TaReS$_{2}$Te$_{2}$ (P3m1), +1.5% biaxial strain in the (0001) plane | PBE+D3(BJ) | ε$_{⊥}$ (normal to the (0001) plane) -0.530 %